Simulation summary

HSE06 gives the S–H complex (S_{O}–H_{i}) in baddeleyite-type HfO2 (on the O site with 3 Hf neighbours at a mean 2.08 Å, net spin 1 μB at charge 0 and 0 μB at charge -1) (remark: one charge is never the lowest (negative U); such values missed their lab check) a relaxation energy (charge 0, from the geometry of charge -1) of 1.49 eV, a Huang Rhys factor (charge 0, from the geometry of charge -1) of 50, an effective phonon energy (charge 0, along the 0/-1 configuration coordinate) of 26 meV, a relaxation energy (charge -1, from the geometry of charge 0) of 1.94 eV, a Huang Rhys factor (charge -1, from the geometry of charge 0) of 61 and an effective phonon energy (charge -1, along the 0/-1 configuration coordinate) of 29 meV. HISS gives Al incorporated on the Ti sublattice (AlTi) in anatase TiO2 (I4_1/amd, tetragonal) (net spin 2 μB at charge +1 and 1 μB at charge 0) (remark: the same atoms are lower as another defect; such values missed their lab check) a relaxation energy (charge +1, from the geometry of charge 0) of 1.45 eV, a Huang Rhys factor (charge +1, from the geometry of charge 0) of 32, an effective phonon energy (charge +1, along the +1/0 configuration coordinate) of 40 meV, a relaxation energy (charge 0, from the geometry of charge +1) of 1.62 eV, a Huang Rhys factor (charge 0, from the geometry of charge +1) of 33 and an effective phonon energy (charge 0, along the +1/0 configuration coordinate) of 45 meV. r²SCAN gives Ge incorporated on the Y sublattice (GeY) in cubic Y2O3 (on the Y site with 6 O neighbours at a mean 2.28 Å, net spin 0 μB at charge +1 and 1 μB at charge 0) (remark: one charge is never the lowest (negative U); such values missed their lab check) a relaxation energy (charge +1, from the geometry of charge 0) of 2.27 eV. r²SCAN predicts that the P–Sc complex (PN–ScGa) in wurtzite GaN (P6_3mc, hexagonal) (net spin 1 μB at charge +1 and 0 μB at charge 0) (remark: the pair isn't bound at some charges; one charge would lose its carrier to a band; from an extrapolated curve; such values missed their lab check) has a relaxation energy (charge +1, from the geometry of charge 0) of 0.21 eV and a Huang Rhys factor (charge +1, from the geometry of charge 0) of 4.1. HISS gives S incorporated on the O sublattice (SO) in HfZrO4 (Pc, monoclinic) (on the O site with 1 Hf + 2 Zr neighbours at a mean 2.11 Å, net spin 0 μB at charge 0 and 1 μB at charge -1, in a metastable form at charge 0) (remark: from an extrapolated curve; such values missed their lab check) a relaxation energy (charge -1, from the geometry of charge 0) of 0.71 eV and a Huang Rhys factor (charge -1, from the geometry of charge 0) of 15. HISS gives the B–C complex (B_{Si}–C_{i}) in diamond cubic Si (net spin 0 μB at charge +1 and 1 μB at charge 0) (remark: from an extrapolated curve; such values missed their lab check) a relaxation energy (charge 0, from the geometry of charge +1) of 1.89 eV. HSE06 predicts that the P–O complex (P_{Si}–O_{i}) in alpha-quartz SiO2 (net spin 0 μB at charge +1 and 1 μB at charge 0, in a metastable form at charge 0) (remark: a lower electronic state was found; from an extrapolated curve; such values missed their lab check) has a relaxation energy (charge 0, from the geometry of charge +1) of 5.16 eV. r²SCAN gives the Al–H complex (Al_{Si}–H_{i}) in 4H-SiC (on the quasi-cubic site of Si, net spin 1 μB at charge -1 and 0 μB at charge -2) (remark: one charge is never the lowest (negative U); the pair isn't bound at some charges; such values missed their lab check) a relaxation energy (charge -1, from the geometry of charge -2) of 0.58 eV, a Huang Rhys factor (charge -1, from the geometry of charge -2) of 8.8, an effective phonon energy (charge -1, along the -1/-2 configuration coordinate) of 61 meV, a relaxation energy (charge -2, from the geometry of charge -1) of 0.72 eV, a Huang Rhys factor (charge -2, from the geometry of charge -1) of 9.4 and an effective phonon energy (charge -2, along the -1/-2 configuration coordinate) of 72 meV. r²SCAN gives an O vacancy (VO) in wurtzite BeO (net spin 0 μB at charge 0 and 1 μB at charge -1) (remark: one charge is never the lowest (negative U); from an extrapolated curve; such values missed their lab check) a relaxation energy (charge -1, from the geometry of charge 0) of 1.46 eV and a Huang Rhys factor (charge -1, from the geometry of charge 0) of 17. HISS predicts that Au on Al's site in α-Al2O3 (R-3c) (net spin 2 μB at charge 0 and 1 μB at charge -1) (remark: such values missed their lab check) has a relaxation energy (charge 0, from the geometry of charge -1) of 1.48 eV, a Huang Rhys factor (charge 0, from the geometry of charge -1) of 34, an effective phonon energy (charge 0, along the 0/-1 configuration coordinate) of 35 meV, a relaxation energy (charge -1, from the geometry of charge 0) of 1.56 eV, a Huang Rhys factor (charge -1, from the geometry of charge 0) of 39 and an effective phonon energy (charge -1, along the 0/-1 configuration coordinate) of 33 meV. r²SCAN predicts that the N–H complex (N_{O}–H_{i}) in bixbyite In2O3 (net spin 1 μB at charge +1 and 0 μB at charge 0, in a metastable form at charge +1) (remark: one charge is never the lowest (negative U); from an extrapolated curve; such values missed their lab check) has a relaxation energy (charge +1, from the geometry of charge 0) of 0.52 eV and a Huang Rhys factor (charge +1, from the geometry of charge 0) of 14. DD-r²SCAN gives F on S's site in 2H-MoS2 (P63/mmc) (net spin 0 μB at charge +1 and 1 μB at charge 0) (remark: such values missed their lab check) a relaxation energy (charge +1, from the geometry of charge 0) of 0.39 eV, a Huang Rhys factor (charge +1, from the geometry of charge 0) of 12, an effective phonon energy (charge +1, along the +1/0 configuration coordinate) of 32 meV, a relaxation energy (charge 0, from the geometry of charge +1) of 0.29 eV, a Huang Rhys factor (charge 0, from the geometry of charge +1) of 13 and an effective phonon energy (charge 0, along the +1/0 configuration coordinate) of 22 meV. DD-r²SCAN predicts that Sb incorporated on the Hf sublattice (SbHf) in HfSiO4 (I4_1/amd, tetragonal) (net spin 1 μB at charge -4 and 0 μB at charge -5) (remark: one charge is never the lowest (negative U); it has rearranged away from the named sites; an unsure charge correction; such values missed their lab check) has a relaxation energy (charge -4, from the geometry of charge -5) of 1.29 eV, a Huang Rhys factor (charge -4, from the geometry of charge -5) of 36, an effective phonon energy (charge -4, along the -4/-5 configuration coordinate) of 30 meV, a relaxation energy (charge -5, from the geometry of charge -4) of 1.28 eV, a Huang Rhys factor (charge -5, from the geometry of charge -4) of 35 and an effective phonon energy (charge -5, along the -4/-5 configuration coordinate) of 31 meV. r²SCAN gives C on Si's site next to Ti on Si's site in beta-Si3N4 (P63/m) (net spin 1 μB at charge +1 and 0 μB at charge 0, in a metastable form at charge 0) (remark: from an extrapolated curve; such values missed their lab check) a relaxation energy (charge +1, from the geometry of charge 0) of 0.75 eV and a Huang Rhys factor (charge +1, from the geometry of charge 0) of 12. r²SCAN gives a P vacancy (VP) in zincblende GaP (F-43m, cubic) (net spin 1 μB at charge +2 and 0 μB at charge +1) (remark: one charge is never the lowest (negative U); one charge would lose its carrier to a band; from an extrapolated curve; such values missed their lab check) a relaxation energy (charge +2, from the geometry of charge +1) of 0.57 eV and a Huang Rhys factor (charge +2, from the geometry of charge +1) of 53. DD-r²SCAN gives Se incorporated on the O sublattice (SeO) in m-ZrO2 (on the O site with 4 Zr neighbours at a mean 2.21 Å, net spin 0 μB at charge +4 and 1 μB at charge +3, in a metastable form at charge +3) (remark: it has rearranged away from the named sites; one charge is never the lowest (negative U); such values missed their lab check) a relaxation energy (charge +4, from the geometry of charge +3) of 2.21 eV, a Huang Rhys factor (charge +4, from the geometry of charge +3) of 49, an effective phonon energy (charge +4, along the +4/+3 configuration coordinate) of 43 meV, a relaxation energy (charge +3, from the geometry of charge +4) of 1.92 eV, a Huang Rhys factor (charge +3, from the geometry of charge +4) of 61 and an effective phonon energy (charge +3, along the +4/+3 configuration coordinate) of 29 meV.